Calculated properties

RbCdBe$_2$F$_8$ (C2/m) was studied in HSE06, where its calculated band gap equals 2.85 eV.